Mg₃Rh₄Si (space group #166) was studied in r²SCAN, where its interband contribution to ε2 at 3 eV equals 10 and its interband contribution to ε2 at 5 eV equals 6.7.
NaBaP3O9·3H2O (space group P-1) was studied in r²SCAN, where its shear modulus of elasticity equals 15.1 GPa, its modulus of elasticity in tension equals 38.8 GPa, its negative ratio of transverse to axial strain equals 0.29, its crystallographic density Dx equals 2.75 g/cm^3, its bulk modulus (K) equals 28.6 GPa and its universal elastic anisotropy (AU) equals 0.84. In experiments on NaBaP3O9·3H2O (P-1), the density is 2.771 g/cm³ (single crystal, X-ray density).
Within r²SCAN, Hf₂TiIn (space group #123) is found to have a CIELAB lightness of 75, a CIELAB red-green coordinate a* of 5, a b* value of -1 and a C*ab of 5.
ScMgSb (space group #129) was studied in r²SCAN, where its partial DOS of Sc 3d states at EF per eV and Sc atom equals 1.08, its partial DOS of Sb 5s states at EF per eV and Sb atom equals 0.010 and its partial DOS of Sb 5p states at EF per eV and Sb atom equals 0.18.